First-principles data

| Compound | Space group | System | Functional | Result |
|---|---|---|---|---|
| Be5 Pt1 Te6 | P-4m2 | temperature: 300 | r2SCAN meta-GGA | phonon thermal conductivity along the c axis at room temperature from r2SCAN Boltzmann transport calculations 7.21 W/(m·K) |
| K2 Sn1 Te4 Zn1 | I-42m | temperature: 300 | r2SCAN+rVV10 | phonon thermal conductivity along the c axis at room temperature from r2SCAN Boltzmann transport calculations 2.57 W/(m·K) |
| 3R-LaCuO2 | - | temperature: 300 | r2SCAN meta-GGA | phonon thermal conductivity along the c axis at room temperature from r2SCAN Boltzmann transport calculations 20.15 W/(m·K); r2SCAN gain in phonon thermal conductivity at room temperature with all elements monoisotopic 0.4 % |
| ZnBeTe2 | I-42d | temperature: 300 | r2SCAN+rVV10 | phonon thermal conductivity along the c axis at room temperature from r2SCAN Boltzmann transport calculations 15.91 W/(m·K) |